Simulation summary

Within HSE06 hybrid DFT, a substitutional Ga impurity at the Cd site (site 2 of 2) in MgCd₂Zn₃Se₆ in #8 (1 in 6) (remark: doubtful: the moment doesn't fit the electron count, so bands are partly filled on this k-mesh) is found to have a calculated max. energy gap near E_F of 1.518 eV, a calculated electronic gap between occupied and empty levels of 0.000 eV, a net spin magnetic moment per cell of 0.750 μB and a maximum site-projected spin moment of 0.202 μB.